First-principles data

| Formula | Symmetry | System | Functional | Result |
|---|---|---|---|---|
| In5GaP6 | P3m1 | -0.75% uniaxial strain along [0001] | DFT-PBEsol | hole effective mass (harmonic mean over directions) 0.158 mₑ; energy relative to the unstrained structure 0.505 meV/atom; σ (uniaxial, tension positive) -0.854 GPa |
| Hg1 Mg1 Se1 Te1 | Pmm2 | - | DFT-PBEsol | hole effective mass (harmonic mean over directions) 0.148 mₑ |
| Ge2 Lu1 O6 Ta1 | Fm-3m | - | vdW-DF-C09 | hole effective mass (harmonic mean over directions) 0.976 mₑ |
| HfNiSi | F-43m | +1.5% biaxial strain in the (001) plane | DFT (LDA) | hole effective mass (harmonic mean over directions) 0.621 mₑ |